First-principles data

crystal  symmetry  method  log-log slope of magnetic moment versus volume  bulk modulus [GPa]
orthorhombic Ca8P5  Amm2, #38  r²SCAN+rVV10  -0.02  50.4